First-principles data

We ran r2SCAN on Ca3Sc2Ge3O12 [Ia-3d] and found that its formation enthalpy is -2.93 eV atom⁻¹.

We ran r2SCAN+rVV10 on GeNbTe₆ [C2/m] and found that its formation enthalpy is -0.23 eV atom⁻¹.

When BiCu₃S₃ [P2₁2₁2₁] is calculated with r2SCAN, the formation enthalpy is -0.29 eV atom⁻¹. Measurements on it find a formation enthalpy of -209.9 kJ/mol (298 K, EMF).

When Sr₃Zn₂P₄ [C2/m] is calculated with r2SCAN, the formation enthalpy is -1.02 eV atom⁻¹.

When AcIr3Zn2 [P6/mmm] is calculated with r2SCAN, the formation enthalpy is -0.50 eV atom⁻¹.

We ran r2SCAN+rVV10 on Sc3Rh4 [R-3] and found that its formation enthalpy is -0.92 eV atom⁻¹.

We ran r2SCAN+rVV10 on CsNaTiO₃ [Cmcm] and found that its formation enthalpy is -2.70 eV atom⁻¹.

When Mg₂As₂O₇ [C2] is calculated with r2SCAN, the formation enthalpy is -2.05 eV atom⁻¹.

When Nb₅N₄ [I4/m] is calculated with r2SCAN, the formation enthalpy is -1.13 eV atom⁻¹.

We ran r2SCAN on Te₂O₅ [P2₁] and found that its formation enthalpy is -1.03 eV atom⁻¹.

When Gd4Te7 [P2] is calculated with r2SCAN+rVV10, the formation enthalpy is -1.51 eV atom⁻¹.

We ran PBEsol on ScNbGe [P4/nmm] and found that its formation enthalpy is -0.69 eV atom⁻¹.